Calculated properties

GeSi3(11-20) slab in R3m, H-passivated thin film, t = 11.6 Å
functional: r²SCAN
ionization potential: 4.70 eV

theta-Al2O3(001) slab, 21.9 Å thick
functional: GGA-PBEsol
ionization potential: 6.63 eV

AlAs3GaIn(10-10) slab in P63mc, 10.6 Å thick
functional: HSE06@PBE
ionization potential: 5.19 eV

S2Ti, neutral vacancy on the sulfur sublattice in a sheet, supercell size: 48 atoms
functional: HSE
remark: doubtful
ionization potential: 5.54 eV

layered hexagonal AlN(11-20) slab in P63/mmc, 13.2 Å thick
functional: HSE06@PBE
ionization potential: 5.42 eV
experimental value: AlN (P63mc): ionisation energy = 9.5 eV (air-exposed epitaxial film, unchanged after sputter and anneal, synchrotron ARUPS)

BiGa2In2P3(010) slab in Cm, 6.1 Å thick
functional: GGA-PBEsol
ionization potential: 4.82 eV

Al2InN3(110) slab in Cmc21, 9.8 Å thick
functional: PBE0@PBE
ionization potential: 6.61 eV

orthorhombic MgGeN2 in Pna21, (010) surface, 13.3 Å film
functional: GGA-PBE
ionization potential: 5.46 eV

Bi2Sb2Se3Te3(010) slab in Cm, 4.2 Å thick
functional: GGA-PBE
ionization potential: 5.15 eV

Mg3O5Zn2(010) slab in Immm, 4.3 Å thick
functional: PBE+D3(BJ)
ionization potential: 5.22 eV

ScAlO3 in R3c, (11-20) surface, 7.7 Å film
functional: GGA-PBE
ionization potential: 6.59 eV

WSSe in R3m, sheet, 1 layer
functional: rSCAN
remark: doubtful
ionization potential: 6.02 eV

MoSTe, sheet
functional: GGA-PBEsol
remark: doubtful
ionization potential: 5.93 eV

GeSi3Sn2(100) slab in Imm2, H-passivated thin film, t = 4.1 Å
functional: GGA-PBE
ionization potential: 4.75 eV

Bi2Sb2SeTe5 in Pm, nanosheet, 1 layer thick
functional: PBE+D3(BJ)
remark: doubtful
ionization potential: 5.28 eV

gamma-AlLiO2(001) slab, 9.4 Å thick
functional: LAK
ionization potential: 6.69 eV

Al2InSb3(11-20) slab in P3m1, 6.6 Å thick
functional: DFT-LDA
ionization potential: 5.02 eV

ZrO2 in Pca21, (100) surface, 8.0 Å film
functional: HSE06@PBE
ionization potential: 8.37 eV

Al3AsP2(11-20) slab in P3m1, 9.8 Å thick
functional: GGA-PBEsol
ionization potential: 5.57 eV

fluorite-type Cl2Sr(110) slab, 7.3 Å thick
functional: SCAN
ionization potential: 6.27 eV

O4ScTa(100) slab in I-4m2, 5.9 Å thick
functional: r²SCAN
ionization potential: 6.52 eV

Ge2SiSn(11-20) slab in R3m, H-passivated thin film, t = 4.1 Å
functional: GGA-PBE
ionization potential: 5.04 eV

Al2GaIn2P5(11-20) slab in R3m, 8.0 Å thick
functional: GGA-PBE
ionization potential: 5.37 eV

Ta2O5 in Pmmn, (010) surface, 6.6 Å film
functional: GGA-PBEsol
ionization potential: 5.72 eV

AuI3Rb(100) slab in C2/m, 11.7 Å thick
functional: optB88-vdW
ionization potential: 5.19 eV

GaInSSe in R3m, nanosheet, 1 layer thick
functional: PBE+D3(BJ)
ionization potential: 5.79 eV

Pb4Se4SnTe(11-20) slab in R3m, 6.5 Å thick
functional: GGA-PBEsol
ionization potential: 4.47 eV

ilmenite NaO3Sb(10-11) slab in R-3, 4.5 Å thick
functional: GGA-PBE
ionization potential: 6.38 eV

4H-Ge(0001) slab, H-passivated thin film, t = 6.7 Å
functional: HSE
ionization potential: 5.01 eV

GeSeSn2Te2(11-20) slab in P3m1, 4.3 Å thick
functional: GGA-PBE
ionization potential: 4.76 eV

AsGa2Sb(11-20) slab in P3m1, 4.2 Å thick
functional: HSE06+D4
ionization potential: 5.70 eV

GeO4Si(110) slab in C2221, 5.1 Å thick
functional: DFT-LDA
ionization potential: 8.75 eV